* W2GeSi [Fm-3m]: SCAN+rVV10 average DOS within approximately ±0.2 eV of the Fermi level 1.033 states/eV per atom, average vF 4.473 10⁵ m/s
* SnHfSe₄ [C2/m], lattice fixed to that of HfSnS₄: r²SCAN+D3(BJ) average DOS within approximately ±0.2 eV of the Fermi level 0.145 states/eV per atom
* B20 nickel monosilicide [P2₁3], -3% biaxial strain parallel to (001): DFT (r2SCAN) average DOS within approximately ±0.2 eV of the Fermi level 0.249 states/eV per atom, ΔE vs. the undeformed cell 9.448 meV per atom, half-trace of the in-plane stress tensor (compression negative) -4.433 GPa
* V3Te [Pm-3m]: r²SCAN+SOC average DOS within approximately ±0.2 eV of the Fermi level 0.824 states/eV per atom, average vF 3.029 10⁵ m/s
* Cs2MoBr6 [Fm-3m]: SCAN average DOS within approximately ±0.2 eV of the Fermi level 0.706 states/eV per atom, degree of spin polarisation around EF 100 %, highest spin magnetic moment among all atomic sites 1.812 μB
* InFe [P4/mmm]: DFT (PBEsol) average DOS within approximately ±0.2 eV of the Fermi level 1.249 states/eV per atom, average vF 3.113 10⁵ m/s, degree of spin polarisation around EF -68.52 %, highest spin magnetic moment among all atomic sites 2.145 μB
* L12 FePd3 [Pm-3m], at 10 GPa: WC average DOS within approximately ±0.2 eV of the Fermi level 0.929 states/eV per atom, average vF 2.979 10⁵ m/s, degree of spin polarisation around EF -49.18 %, highest spin magnetic moment among all atomic sites 3.277 μB [observed: FePd3 (Cu3Au type, Pm-3m) at ambient pressure: ordered moment = 2.86 μB (for Fe)]
* TiNb [Fd-3m]: MS0 average DOS within approximately ±0.2 eV of the Fermi level 1.910 states/eV per atom, average vF 3.324 10⁵ m/s
* WTa₅ [P4/mmm]: MS-PBEl average DOS within approximately ±0.2 eV of the Fermi level 1.085 states/eV per atom
* rutile ruthenia, +3% biaxial strain in (110), no Poisson relaxation: optB88-vdW average DOS within approximately ±0.2 eV of the Fermi level 0.620 states/eV per atom
* Al₅Co [P4/mmm]: r²SCAN+rVV10 average DOS within approximately ±0.2 eV of the Fermi level 0.370 states/eV per atom, directionally averaged bare plasma frequency 6.615 eV, in-plane Drude plasma frequency 7.122 eV, intraband plasma energy for polarisation parallel to the c axis 5.465 eV, ρ × λ (directional average) 9.974 10⁻¹⁶ Ω m², (ρλ)_ab 8.810 10⁻¹⁶ Ω m²
* ordered W₀.₅Mo₀.₅ [R3]: DFT (r2SCAN) average DOS within approximately ±0.2 eV of the Fermi level 0.381 states/eV per atom
* Y₄O [Pm3̄m]: DFT-LDA average DOS within approximately ±0.2 eV of the Fermi level 1.004 states/eV per atom, Hill shear modulus 31.23 GPa, modulus of elasticity (Hill average) 81.88 GPa, elastic modulus C11 90.99 GPa, elastic modulus C12 62.83 GPa, elastic modulus C44 52.81 GPa
* Al₃Pt₄La [R3̄m]: DFT-LDA average DOS within approximately ±0.2 eV of the Fermi level 0.287 states/eV per atom
* AlNiTa₄ [I422], lattice fixed to that of Zr₄NiAl: DFT-LDA average DOS within approximately ±0.2 eV of the Fermi level 0.987 states/eV per atom
* NiSiGe [Pmn2₁], lattice fixed to that of PtSiGe: DFT-LDA average DOS within approximately ±0.2 eV of the Fermi level 0.466 states/eV per atom
* MoVN [P31m], lattice fixed to that of TiMoN: DFT (PBEsol) average DOS within approximately ±0.2 eV of the Fermi level 0.834 states/eV per atom
* dimanganese phosphide [I4/mcm]: DFT (r2SCAN) average DOS within approximately ±0.2 eV of the Fermi level 1.048 states/eV per atom
* Cu₃YSi₂ [Cmmm]: DFT-LDA average DOS within approximately ±0.2 eV of the Fermi level 0.297 states/eV per atom
* Nb4Se3S [P-6m2], at 15 GPa: vdW-DF-cx (remark: doubtful: the average over energy may be far from the value at the Fermi level itself, and can even change the other way) average DOS within approximately ±0.2 eV of the Fermi level 0.506 states/eV per atom
* AlW₃Nb₂ [R3̄m], lattice fixed to that of Nb₂V₃Al: WC average DOS within approximately ±0.2 eV of the Fermi level 0.455 states/eV per atom
* MoVTi₂Si₄ [Pmm2]: hybrid DFT (HSE06) average DOS within approximately ±0.2 eV of the Fermi level 0.413 states/eV per atom
* W2TiSiC4 [P3m1], +2% biaxial strain in the (0001) plane, other dimensions held: r²SCAN+rVV10 average DOS within approximately ±0.2 eV of the Fermi level 0.486 states/eV per atom
* Sc3GaN [P63/mmc]: DFT-LDA average DOS within approximately ±0.2 eV of the Fermi level 0.875 states/eV per atom
* Sr2MgCu [P4mm]: OFR2 average DOS within approximately ±0.2 eV of the Fermi level 0.555 states/eV per atom, average vF 4.760 10⁵ m/s
* IrLa₂ [P3̄m1]: rev-vdW-DF2 average DOS within approximately ±0.2 eV of the Fermi level 0.886 states/eV per atom, average vF 3.921 10⁵ m/s
* In₃Pd₂ [P3̄m1], -1.6% biaxial strain parallel to (0001): hybrid DFT (HSE06) average DOS within approximately ±0.2 eV of the Fermi level 0.236 states/eV per atom
* Zr3N2 [R-3m]: r²SCAN+SOC average DOS within approximately ±0.2 eV of the Fermi level 0.427 states/eV per atom
* PdNb₂ [I4/mcm]: DFT (r2SCAN) (remark: doubtful: the average over energy may be far from the value at the Fermi level itself, and can even change the other way) average DOS within approximately ±0.2 eV of the Fermi level 1.037 states/eV per atom
* AuBa₂Sb [P4/mmm]: DFT (r2SCAN) average DOS within approximately ±0.2 eV of the Fermi level 0.305 states/eV per atom, average vF 5.228 10⁵ m/s, total energy with respect to the Fm3̄m structure 98.54 meV per atom
* Ti2N [R-3m], at 8 GPa: r²SCAN+SOC average DOS within approximately ±0.2 eV of the Fermi level 0.786 states/eV per atom, average vF 3.115 10⁵ m/s
* YZn2Al2 [I4/mmm]: DFT-LDA average DOS within approximately ±0.2 eV of the Fermi level 0.258 states/eV per atom, Hill shear modulus 59.30 GPa, modulus of elasticity (Hill average) 147.4 GPa, elastic modulus C11 160.5 GPa, elastic modulus C12 49.29 GPa, elastic modulus C13 71.64 GPa